Simulation summary

| formula | symmetry | system | theory | principal ¹⁴N hyperfine value (smallest in size) [MHz] | principal ¹⁴N hyperfine value (middle in size) [MHz] | principal ¹⁴N hyperfine value (largest in size) [MHz] | core-polarization part of the isotropic ¹⁴N hyperfine coupling [MHz] |
|---|---|---|---|---|---|---|---|
| beta-Si3N4 | P63/m | complex of a carbon-on-silicon substitution and a boron-on-silicon substitution (CSi–BSi), charge +1, spin 1, about Cs symmetry, nucleus: N with 1 B at 1.61 Å and 1 Si at 1.81 Å, with the most spin | HSE06 | -13.8 | 45.4 | 47.3 | -40.1 |
| wurtzite GaN | P63mc | Li on Ga's site, charge 0, spin 1, about Cs symmetry, nucleus: N with 3 Ga at 1.95 Å and 1 Li at 2.33 Å, with the most spin, mean of 2 alike | HSE06 | -4.13 | -4.53 | 48.5 | -18.0 |